formula  symmetry  case  method  remark  result  observed
stannite Ag₂CdGeSe₄ (100) surface  -  14.7 Å thick film  LDA  -  conduction band minimum below the vacuum level 5.40 eV  -
CaSb₃  C2/m, monoclinic  neutral Sb interstitial (Sbᵢ), 32-atom cell, Sb-rich growth conditions  optB88-vdW  doubtful: it includes the strain energy of another functional's geometry  defect formation energy 1.66 eV  -
Sr₃ZnN  Pm3̄m, cubic  neutral vacant Zn site (Va_Zn), 35-site supercell, all Δμ = 0 relative to the elemental phases  r2SCAN  -  defect formation energy 0.42 eV  -
MgCd3STe3  R3m  (11-20) surface, 11.2 Å film  r2SCAN  -  calculated Eg^dir 1.882 eV  -
NiAs-type NbS  P63/mmc  Te substituting for S, 1 in 18  r2SCAN  -  lattice parameter along the a axis 3.338 Å; c 6.649 Å; average nearest-neighbor distance at the 6-coordinate dopant site 2.805 Å; volumetric strain based on volume per atom 2.786 %  -
ScPtCu  I4mm  (110) surface, 9.5 Å film  r2SCAN  -  average nearest-neighbor distance 2.662 Å; separation of the film's two opposite outermost atomic planes 7.327 Å; shortest interatomic contact 2.611 Å  -
SrAu₂Cu  R3̄m, rhombohedral  -  PBEsol  -  bulk modulus K 65 GPa  -
ZrTi₂VN₄  R3̄m, rhombohedral  -  MACE-MPA-0 (machine-learned potential)  -  bulk modulus K 257 GPa  -
Co₂Pt₆Ni  Fmmm, orthorhombic  -  r2SCAN  -  net magnetization 0.80 μB/atom  -
AgCu₉ (100) surface  C2/m, monoclinic  16.2 Å thick film  HSE06  doubtful: it includes the strain energy of another functional's geometry  surface energy per unit area 1.48 J/m²  -
V₇Al  R3̄m, rhombohedral  Al-site Ga (Ga_Al), 1 of 4 replaced  SevenNet-l3i5 (machine-learned potential)  -  substitution energy -0.12 eV  -
SrZn₂F₆  P3̄1m, trigonal  neutral vacant Zn site (Va_Zn), 27-site supercell, all Δμ = 0 relative to the elemental phases  r2SCAN  -  defect formation energy 8.78 eV  -
pyrite-type tin dioxide  Pa3̄, cubic  Sn-site Mo (Mo_Sn), Mo doping level: 25%  r²SCAN+D3(BJ)  -  calculated maximum bandgap in the neighbourhood of the Fermi energy 1.149 eV  undoped SnO2 (rutile, P42/mnm): band gap = 3.59 eV
PtNi₅GeSi₅  Pm, monoclinic  neutral vacant Ni site (Va_Ni) (site 1 of 5), cell size N_atoms = 24  HSE12s  -  electronic density of states near the Fermi level (within about 0.4 eV) 0.217 states/eV per atom  -
MgAu₅Cu₄ (101) surface  P4/mmm, tetragonal  12.4 Å thick film  PBEsol  -  calculated band gap 0.00 eV  -
BaTiBi₃  P6₃/mmc, hexagonal  -  BEEF-vdW  doubtful: it includes the strain energy of another functional's geometry  ΔHf -0.41 eV per atom  -